## clean Si(001)-2×1, with one P atom just under the site, reaction AsH3(g) → AsH2* + H* (dissociative adsorption) at the two atoms of one dimer (bare Si and bare Si), 2.36 nm² cell
r2SCAN+rVV10 results
TS distance between the As and Si atoms that become bonded: 2.40 Å
TS distance between the H and Si atoms that become bonded: 2.18 Å
d(As–H) at the TS (bond cleaved): 1.62 Å
lower bound on the imaginary mode frequency at the first-order saddle point: 829 cm^-1

## clean Ge(001)-(2×1), reaction AsH3(g) → AsH2* + H* (dissociative adsorption; AsH2 goes to the Si atom and H to the Ge atom) at the two atoms of one dimer (bare Ge and bare Si), 2.56 nm² slab cell
r2SCAN+rVV10 results
TS distance between the As and Si atoms that become bonded: 2.39 Å
TS distance between the H and Ge atoms that become bonded: 2.06 Å
d(As–H) at the TS (bond cleaved): 1.68 Å
lower bound on the imaginary mode frequency at the first-order saddle point: 830 cm^-1

## clean Si(100)-p(2×2) with buckled dimers, reaction AsH3 → AsH2* + H*, lateral cell area: 1.18 nm²
r2SCAN+rVV10 results
As–Si separation at the saddle point for the bond that forms: 2.38 Å
H–Si separation at the saddle point for the bond that forms: 1.98 Å
dTS(As–H) of the bond cleaved in the reaction: 1.71 Å
minimum possible magnitude of the transition state's imaginary frequency: 711 cm^-1
zero-point correction to the activation energy measured from the separated reactants: -0.04 eV

## clean Si(001)-(2×1) with one subsurface C atom just below the reaction site, reaction AsH3(g) → AsH2* + H* (dissociative adsorption) at the two atoms of one dimer (bare Si and bare Si), 2.36 nm² slab cell
r2SCAN+rVV10 results
TS distance between the As and Si atoms that become bonded: 2.42 Å
TS distance between the H and Si atoms that become bonded: 2.24 Å
d(As–H) at the TS (bond cleaved): 1.61 Å
lower bound on the imaginary mode frequency at the first-order saddle point: 857 cm^-1